Calculated properties

According to HSE06 + SOC, holes in ZrTeO5 (#15) has a Seebeck coefficient at 900 K and a carrier concentration of 1e+18 cm⁻³ of 752 uV/K, a Seebeck coefficient at 900 K and a carrier concentration of 1e+19 cm⁻³ of 554 uV/K, a Seebeck coefficient at 900 K and a carrier concentration of 1e+20 cm⁻³ of 358 uV/K and a Seebeck coefficient at 900 K and a carrier concentration of 1e+21 cm⁻³ of 179 uV/K. At the r2SCAN level, ZnGeAsP (#24) shows a (∂E_g/∂T)_V at 300 K of -0.29 meV/K, an explicit (electron-phonon) part of the zero-point shift of E_g of -48 meV and a fixed-lattice el-ph ΔE_g(300 K) including ZPR of -107 meV.